Calculated properties

TiAl3-type Pd3In in I4/mmm, (112) surface plane, Pd3In termination above Pd3In | DFT-r2SCAN | surface energy: 1.30 J/m²
BaF3 in Pmmn, (001) surface plane, 2 F termination above Ba | DFT-r2SCAN | surface energy: 0.35 J/m²
Ag3F4 in P63/m, (10-11) surface, ending in AgF2 over Ag | DFT-r2SCAN | surface energy: 0.35 J/m²
Pt2ZrIn in Fm-3m, (110) surface plane, Pt2ZrIn termination above Pt2ZrIn | DFT-r2SCAN | surface energy: 1.28 J/m²